| Crystal | System | Method | Remark | Result |
|---|---|---|---|---|
| Pca2₁ HfO2 with Gd on 6.25% and Ta on 6.25% of the cation sites | stress-free, one quasi-random Hf28Gd2Ta2O64 cell, single domain, axis 1 the long one and 3 along the polarization as counted from fluorite | HSE06 | not checked against measurements | 33 component of the piezoelectric strain tensor d -1.8 pm/V; 31 component of the piezoelectric strain tensor d -4.6 pm/V; 32 component of the piezoelectric strain tensor d -1.4 pm/V; 15 component of the piezoelectric strain tensor d -3.6 pm/V; 24 component of the piezoelectric strain tensor d 6.1 pm/V; thin-film piezoelectric coefficient d33,f along c, substrate-clamped -3.42 pm/V |
| Pca2₁ HfO2 with In on 3.12% and Nb on 3.12% of the cation sites | stress-free, one quasi-random Hf30InNbO64 cell, single domain, axis 1 the long one and 3 along the polarization as counted from fluorite | r2SCAN | not checked against measurements | 33 component of the piezoelectric strain tensor d -1.5 pm/V; 31 component of the piezoelectric strain tensor d -4.5 pm/V; 32 component of the piezoelectric strain tensor d -1.6 pm/V; 15 component of the piezoelectric strain tensor d -3.6 pm/V; 24 component of the piezoelectric strain tensor d 6.7 pm/V; thin-film piezoelectric coefficient d33,f along c, substrate-clamped -3.22 pm/V |
| hexagonal wurtzite Zn0.67Mg0.33O with 2.08% anion-site Se doping | stress-free, one quasi-random Zn32Mg16O47Se cell, single domain | PBEsol | the same calculation in r2SCAN+rVV10 missed its lab check | 33 component of the piezoelectric strain tensor d 15.2 pm/V; 31 component of the piezoelectric strain tensor d -7.0 pm/V; 15 component of the piezoelectric strain tensor d -11.4 pm/V; thin-film piezoelectric coefficient d33,f along c, substrate-clamped 7.68 pm/V |
| polar orthorhombic (Pca21) ZrO2 with Zn on 6.25% of the cation sites and compensating vacancies on 3.12% of the O sites | stress-free, one quasi-random Zr30Zn2O62 cell, single domain, axis 1 the long one and 3 along the polarization as counted from fluorite | LDA | not checked against measurements | 33 component of the piezoelectric strain tensor d -2.3 pm/V; 31 component of the piezoelectric strain tensor d 3.5 pm/V; 32 component of the piezoelectric strain tensor d -3.8 pm/V; 15 component of the piezoelectric strain tensor d 2.6 pm/V; 24 component of the piezoelectric strain tensor d 16.3 pm/V; thin-film piezoelectric coefficient d33,f along c, substrate-clamped -2.56 pm/V |